Computed values

According to PBEsol, the band of the umbrella of CH3 bonded to Si (3 modes per cell) at the reacting site after the step O-H* + SiMe3(NMe2) → O-SiMe3* + HNMe2 on hydroxylated MgO(111), with 13.1 bridging OH per nm² (0.9 nm² cell) (remark: not checked against measurements; the product may have lower forms; rough, from few k-points) has a total in-plane IR intensity per cell (both components added) of 100 km/mol.

According to PBEsol, a single adsorbed Ru atom at a B step on Ru(0001) with a triangular microfacet and an ordered Al in every third edge site (remark: the same calculation in r2SCAN+rVV10 missed its lab check on barriers; functionals disagree on its spin; the added element's arrangement is assumed) has a hop barrier on the terrace at the top of the step of 0.859 eV, an E$_{a}$ for hopping along the step foot of 0.781 eV, a step-down diffusion barrier via the hopping mechanism, relative to the upper-edge site of 0.817 eV, an Ehrlich–Schwöbel barrier via hopping (saddle-point energy at the step minus that on the terrace) of 0.273 eV, a step-edge exchange barrier for downward transport, referenced to the adatom at the upper edge of 0.233 eV and an additional step-edge barrier for exchange descent, taken as descent saddle energy minus terrace saddle energy of -0.311 eV.

At the PBEsol on r2SCAN geometries level, Ru diffusing by the vacancy mechanism in titanium diboride (P6/mmm) (on Ti's site, paired with a vacancy of Ti) (remark: not checked against measurements; may not be converged with the cell's size) shows an impurity–vacancy binding energy (positive if attractive) of 0.78 eV.

At the r2SCAN level, an O atom (bonded to 2 In, 1 Ga and 1 Zn; 3.71 Å from the defect) at interstitial H (charge +1; as a hydroxyl; nearest metals In at 2.6 Å, In at 2.6 Å, In at 2.9 Å, Ga at 3.1 Å and In at 3.1 Å) in a-InGaZnO$_{4}$ at a low density of 5.24 g/cm³ (remark: not checked against measurements; a learned potential made the glass; without the cell's charged background, about 0.2 eV higher per unit of positive charge; with the core hole its sign may differ) shows an initial-state contribution to the O 1s binding energy shift from the average over O atoms in the defect-free film of -0.18 eV and an O 1s binding energy shift in the initial-state approximation, relative to the same atom without the defect of 0.08 eV.

According to r2SCAN+rVV10, the reaction Si-O + HF → Si-F + H-O of one molecule with one Si-O bond in borosilicate glass with an atomic ratio B:Si = 4:15 (modeled as Si$_{30}$B$_{8}$O$_{72}$) (at one 1.62 Å bond picked for a low transition state, with the attacked Si bonded to 4 O, and the leaving O to 2 Si at an angle of 130° to the bond, at the transition state) (remark: the glass is a bond-switching model; the attacked bond doesn't fully break) has an imaginary frequency ω$_{i}$ of the unstable mode in an otherwise rigid glass of 442 cm-1, a Si–O distance (attacked atom to leaving atom) of 1.74 Å, an interatomic distance from the attacked Si center to the F of the reacting molecule of 2.01 Å, a distance between the attacking molecule's fluorine and the transferring hydrogen of 1.30 Å and an internuclear distance r from the migrating H to the leaving-group O of 1.10 Å.

At the HSE06 on r2SCAN geometries level, an O atom (bonded to 2 In and 1 Ga; 3.08 Å from the defect) at an O vacancy holding two H (charge +2; as one H on metal and a hydroxyl; the missing O was bonded to 2 In and 2 Zn; nearest metals In at 2.0 Å, Zn at 2.2 Å, In at 2.4 Å, Zn at 2.7 Å and Zn at 3.1 Å) in a-In–Ga–Zn–O with cation ratio In:Ga:Zn = 3:1:1 (remark: such values missed their lab check; a learned potential made the glass) shows a ¹⁷O quadrupole coupling C_Q (eQV_zz/h) of 4.89 MHz.

According to scalar-relativistic r2SCAN, the yttrium–iodine neutral-atom pair in isolation (lowest electronic state found, spin-unrestricted) has a number of spin-up minus spin-down electrons with the atoms 0.8 Å apart of 0.00, a number of spin-up minus spin-down electrons with the atoms 0.9 Å apart of 0.00, a number of spin-up minus spin-down electrons with the atoms 1 Å apart of 0.00, a number of spin-up minus spin-down electrons with the atoms 1.1 Å apart of 0.00, a number of spin-up minus spin-down electrons with the atoms 1.2 Å apart of 2 and a number of spin-up minus spin-down electrons with the atoms 1.5 Å apart of 4.

According to HSE06 on r2SCAN geometries, a Ga atom (bonded to 4 O; 3.83 Å from the defect) at interstitial H (charge +1; as a hydroxyl; nearest metals In at 2.4 Å, In at 2.5 Å, Ga at 2.6 Å, In at 2.8 Å and In at 3.0 Å) in amorphous In-Ga-Zn oxide (In:Ga:Zn = 2:1:1) (remark: such values missed their lab check; a learned potential made the glass) has a nuclear quadrupole coupling constant C_Q of ⁷¹Ga of 18.6 MHz.

According to r2SCAN+rVV10, the reaction Si-CH3 + NH3 → Si-NH2 + CH4 of one molecule with one Si-CH3 bond in porous OSG (SiCOH) network of composition Si$_{27}$C$_{18}$O$_{45}$H$_{54}$ with three Si atoms for every two methyl groups (at one 1.84 Å bond picked as typical, with the attacked Si bonded to 3 O and 1 C, and the leaving C to 3 H and 1 Si at angles of 109°, 111° and 112° to the bond, at the transition state) (remark: the glass is a bond-switching model) has a q$_{Bader}$(attacked Si) of 3.18 e, a Bader charge q(C) of the leaving atom of -0.51 e, an atoms-in-molecules (AIM) net charge of the molecule's nitrogen of -1.48 e and a net Bader charge on the transferring H of 0.48 e.

According to ωB97M-V//PBE0-D3(BJ), the gas-phase reaction SbI3 + HF → SbFI2 + HI (remark: not checked against measurements) has a heat of reaction at 298 K (ΔH, negative if exothermic) of 34.0 kJ/mol, a Gibbs free energy of reaction at 298 K and 1 bar of 29 kJ/mol, a Gibbs free energy of reaction at 500 K and 1 bar of 24 kJ/mol and a Gibbs free energy of reaction at 700 K and 1 bar of 19 kJ/mol.

According to r2SCAN molecular dynamics, the recoil ejection of O from the surface of bare α-Al2O3(0001) (kick along the outward normal to the O atom, which has 3 O-Al bonds to the surface and lies 0.14 Å below the highest atom, 1.37 nm² cell at 0 K, one trajectory after a recoil of 14.14 eV) has a spin moment inside the atomic spheres of the oxygen at 4.19 fs of 0.00 μB, a spin moment inside the atomic spheres of the oxygen at 8.7 fs of 0.00 μB, a spin moment inside the atomic spheres of the oxygen at 12.9 fs of 0.00 μB, a spin moment inside the atomic spheres of the oxygen at 18.65 fs of 0.60 μB, a spin moment inside the atomic spheres of the oxygen at 25.05 fs of 1.01 μB and a spin moment inside the atomic spheres of the oxygen at 32 fs of 1.07 μB.

According to r2SCAN+rVV10, butanal adsorbed on hydroxylated monoclinic ZrO2(-111), with 4.5 bridging OH per nm² (coverage 0.75 per nm², intact) (remark: a bond of the surface opens) has a surface distortion energy of 1.63 eV, a distortion energy of the adsorbate, E$_{dist}$,ads of 1.64 eV, an interaction term of the adsorption energy, with adsorbate and surface in their deformed geometries of -4.67 eV and a non-local van der Waals contribution to the adsorption energy of -0.30 eV.

At the r2SCAN+rVV10 on rescaled rev-vdW-DF2 geometries level, substitutional W on one Si site 4.4 Å below the Si-terminated C54-TiSi$_{2}$(111) surface (axes a < b < c) (remark: the same calculation in rev-vdW-DF2 missed its lab check on pure metals; the clean surface is partly reconstructed) shows an E$_{sub}$ (W replacing Si, solid W and Si as references) of 2.01 eV.

According to r2SCAN, a Mg–H defect pair (Mg$_\text{Hf}$–H$_\text{i}$) in monoclinic hafnia (charge -1, C1 symmetry) has a bond length r(H–O) in the defect centre of 0.993 Å, a H···A distance (A = nearest acceptor faced by the defect H, here O) of 1.72 Å and a total spin magnetic moment of 0 μB.

At the r2SCAN+rVV10 on rescaled rev-vdW-DF2 geometries level, Ag in place of one Mo atom in the top plane of the stepped Mo(321) surface (remark: the same calculation in rev-vdW-DF2 missed its lab check on pure metals) shows an E$_{sub}$ (Ag replacing Mo, solid Ag and Mo as references) of -0.13 eV and an E$_{seg}$ (vs. equivalent site 4.0 Å deep, negative when this site is preferred) of -2.11 eV.

At the LC-ωPBE-D3(BJ)/SMD//B3LYP-D4 level, the aqueous cleavage of the Si-N bond of Si(NH2)F2-NH2 (a cluster model of silicon nitride) by F⁻ (3 further explicit waters, etchant at 1 mol/L, associative path) (remark: this method missed its lab check) shows a free energy of the pre-reaction complex with respect to the isolated reactants at 25 °C of 45.8 kJ/mol, a Gibbs energy of activation Δ‡G for TS1 measured from the isolated reactants (formation of the Si-O bond, 25 °C) of 50.1 kJ/mol, a G$_{rel}$ of the 1st intermediate (adduct, T = 25 °C, referenced to separated reactants) of 38.8 kJ/mol, a ΔG(separated reactants → TS2) at 25 °C with 2 H transfers in TS2 of 50.6 kJ/mol, a free energy of intermediate 2 (an adduct) with respect to the isolated reactants at 25 °C of 29.3 kJ/mol and a Gibbs free energy of the third intermediate (adduct) relative to the separated reactants at 25 °C of -8.8 kJ/mol.

According to transition-state theory on HSE06-D3(BJ)//r2SCAN+rVV10, the reaction Ru(tmm)(CO)3 → Ru(tmm)(CO)2* + CO (Ru(tmm)(CO)3 = tricarbonyl(trimethylenemethane)ruthenium) at a full inhibitor layer of trimethoxy(propyl)silane (bound by Si(nPr)(OMe)3 + H* → SiC5H13O2* + CH4O; 2.0 per nm²) on native oxide of tungsten, modeled as amorphous WO$_{3}$ with 4.1 OH per nm² (1.46 nm² cell, gas at 10 Pa) (remark: not checked against measurements; an unconfirmed saddle; one patch of a glass that a learned potential made; with estimated vibrations) has a log10 of the forward rate constant from the adsorbed state (s⁻¹) at 250 °C of -7.8.

At the HSE06 level, H_O in a-GaZnO (Ga:Zn = 1:1) (Fermi level at the conduction band minimum, against ½O2 and ½H2) (remark: a learned potential made the glass; not checked against measurements; some of its traps are shallow in r2SCAN, and may ionise in a larger cell) shows a standard deviation of the site-dependent formation energy for the charge state q = -1 of 0.42 eV.

At the harmonic transition-state theory on optB88-vdW//rev-vdW-DF2 level, the elementary step RhF$_{6}$* + B* → RhF$_{5}$* + BF* on Rh(111) (remark: the same calculation in rev-vdW-DF2 missed its lab check on barriers) shows a log10(k$_{f}$/s⁻¹) at 200 °C, per site at unit coverages of 7.2, a log10(k$_{f}$/s⁻¹) at 300 °C, per site at unit coverages of 8.1, a log10(k$_{f}$/s⁻¹) at 400 °C, per site at unit coverages of 8.7 and a 300 °C reverse rate constant per site at unit coverages, log10(k/s⁻¹) of -19.8.

At the B2GP-PLYP-D3(BJ)//ωB97X-D3(BJ) level, the gas-phase dissociative electron attachment e⁻ + Rh(C5Me5)(C2H4) → Rh(C2H4)⁻ + C5Me5 (remark: not checked against measurements) shows a 0 K thermochemical limit for the reaction of 3.39 eV.

At the transition-state theory on rev-vdW-DF2//r2SCAN+rVV10 level, tricarbonyl(trimethylenemethane)ruthenium adsorbed on a full inhibitor layer of 3-hexyne (bound by hexyne + H* → C6H11*; 2.7 per nm²) on a-TiO$_{2}$ slab with 4.1 surface OH per nm² (1.46 nm² cell, gas at 10 Pa) (remark: not checked against measurements; one patch of a glass that a learned potential made; with estimated vibrations) shows a log10 of the equilibrium fractional coverage by the intact molecule at 250 °C, ignoring reactions of -10.7.

At the PBEsol on rescaled r2SCAN geometries level, a free-standing (110) nanofilm (thickness 0.57 nm) of copper dialuminide (I4/mcm) (5 atomic layers, both faces Al-terminated and cut 1.35 Å above the next Al layer, with 4.9 H atoms/nm² adsorbed in an ordered layer on the top face, 300 K, current along [001]) (remark: not checked against measurements) shows a width-normalized ballistic conductance of 5.37 G₀/nm, a G$_{ballistic}$/A of 0.735 ×10¹⁵ S/m², a ballistic conductance per unit area relative to bulk of 0.643, a σ/σ$_{bulk}$ (same constant τ) of 0.374 and a ballistic conductance ratio G/G$_{clean}$ (same crystallographic direction) of 0.781.

According to r2SCAN, B-substituted 3C-SiC (F-43m) at a doping level of 3.0×10²¹ atoms/cm³ (6.25% of Si lattice positions) (periodic array of neutral dopants, at the undoped r2SCAN lattice, no spin-orbit coupling) (remark: not checked against measurements) has a valence-band shift ΔE$_{v}$ relative to the undoped crystal, aligned at the host cores of 0.250 eV, a Bloch spectral weight of the VB edge of 97 %, a B character of the VBM of 2.3 %, a shift of the conduction band minimum on doping, referenced to the host atomic cores of 0.248 eV, an unfolded spectral weight of the conduction band minimum of 99 % and a percentage contribution of boron to the conduction band minimum (CBM) of 0.9 %.

At the scalar-relativistic r2SCAN level, the oxygen–rubidium neutral-atom pair in isolation (lowest electronic state found, head-on collision, by centre-of-mass energy) (remark: not checked against measurements) shows a distance of closest approach r$_{0}$ at E = 1000 eV of 0.424 Å and a distance of closest approach r$_{0}$ at E = 3000 eV of 0.2746 Å.